First-principles data

HSE06 run on Ba3Sr2Ca (Cmmm), (100) surface, 6.6 Å film (remark: doubtful) finished: DOS near EF (about ±0.2 eV) = 0.941 states/eV per atom
PBEsol run on RhCu3Al6 (P3m1) finished: DOS near EF (about ±0.2 eV) = 0.183 states/eV per atom, Hill-averaged shear modulus GH = 79.96 GPa, Young's modulus E in the Hill approximation = 197.7 GPa, single-crystal elastic constant C11 = 225.1 GPa, single-crystal elastic constant C12 = 84.29 GPa, single-crystal elastic constant C13 = 51.72 GPa
r2SCAN run on Co2NiAl4 (R3m), (11-20) surface, 6.8 Å film finished: DOS near EF (about ±0.2 eV) = 0.501 states/eV per atom, spin polarization near the Fermi level = -5.01 %, largest on-site spin moment = 1.729 μ_B
LDA run on NiCu2Al2, (010) film, about 7 Å thick ({001} on the underlying tetragonal axes), with In for the outermost Al (remark: doubtful) finished: DOS near EF (about ±0.2 eV) = 0.418 states/eV per atom
optB88-vdW run on LaCoPdP₂, (110)-cut slab, t_film ≈ 8 Å, surface ∥ parent {100}_tet finished: DOS near EF (about ±0.2 eV) = 0.635 states/eV per atom
HSE06 run on NbW2Mo (Fm-3m), (110) surface, 11.2 Å film finished: DOS near EF (about ±0.2 eV) = 0.533 states/eV per atom
PBEsol run on In₂AuCoSb₂, (112̄0)-cut slab, thickness: approx. 9 Å, indexing: ordered cell, substitution: Sn for outermost In finished: DOS near EF (about ±0.2 eV) = 0.612 states/eV per atom
PBEsol run on TiNb₃C₂P₂ (P3m1), (112̄0)-oriented surface, thickness t = 6.5 Å finished: DOS near EF (about ±0.2 eV) = 0.598 states/eV per atom
HSE06 run on ScMnGe (I4/mmm), (001)-oriented surface, thickness t = 13.4 Å (remark: doubtful: the cells may be in different spin or electronic states, so their differences needn't come from the stated change) finished: DOS near EF (about ±0.2 eV) = 0.422 states/eV per atom, spin polarization near the Fermi level = -3.64 %, largest on-site spin moment = 3.616 μ_B
HSE06 run on FeAs, (001) film, about 9 Å thick, with Bi for the outermost As finished: DOS near EF (about ±0.2 eV) = 0.178 states/eV per atom, spin polarization near the Fermi level = 49.36 %, largest on-site spin moment = 2.935 μ_B
r2SCAN+rVV10 run on Co4Cu (I4/m) finished: DOS near EF (about ±0.2 eV) = 0.773 states/eV per atom, spin polarization near the Fermi level = -67.03 %, largest on-site spin moment = 1.926 μ_B
MS-B86bl run on Nb₅Ru₃ (P4/mmm), (110)-oriented surface, thickness t = 11.2 Å finished: DOS near EF (about ±0.2 eV) = 0.943 states/eV per atom
r2SCAN run on Au₂Ag₃ (R3̄m), (101̄1)-oriented surface, thickness t = 9.9 Å finished: DOS near EF (about ±0.2 eV) = 0.293 states/eV per atom
PBEsol run on Zr4NbC4, (001) film, about 9 Å thick (on the ordered crystal's own axes) finished: DOS near EF (about ±0.2 eV) = 0.416 states/eV per atom
BEEF-vdW run on Pd₂NiTe₂ (Ibam), (010)-oriented surface, thickness t = 22.5 Å finished: DOS near EF (about ±0.2 eV) = 0.556 states/eV per atom
vdW-DF-cx run on V₆Mo (R3̄), (112̄0)-oriented surface, thickness t = 5.6 Å finished: DOS near EF (about ±0.2 eV) = 1.662 states/eV per atom
HSE06 run on Sc₃Hf₂N₄ (C2/m), (001)-oriented surface, thickness t = 6.7 Å finished: DOS near EF (about ±0.2 eV) = 0.424 states/eV per atom
PBEsol run on Sr₃Ga₄ (Immm), (100)-oriented surface, thickness t = 6.4 Å finished: DOS near EF (about ±0.2 eV) = 0.816 states/eV per atom
r2SCAN+SOC run on Ti₄MoIr₃ (I4/mmm), (100)-oriented surface, thickness t = 8.8 Å finished: DOS near EF (about ±0.2 eV) = 0.632 states/eV per atom
HSE06 run on Pd₃S (Cmcm), (100)-oriented surface, thickness t = 11.0 Å finished: DOS near EF (about ±0.2 eV) = 0.384 states/eV per atom
TM run on CrIrNi (P21/m), (010) surface, 6.2 Å film finished: DOS near EF (about ±0.2 eV) = 1.223 states/eV per atom
TASK run on BaFe2Se4 (I4/m), (101) surface, 12.9 Å film (remark: not the ground state; doubtful) finished: DOS near EF (about ±0.2 eV) = 0.682 states/eV per atom
TASK run on Sc₅Zn₄Al (P4/mmm) finished: DOS near EF (about ±0.2 eV) = 0.565 states/eV per atom
r2SCAN+D3(BJ) run on Ru₃RhPt₂ (P3m1), (112̄0)-oriented surface, thickness t = 5.4 Å finished: DOS near EF (about ±0.2 eV) = 1.537 states/eV per atom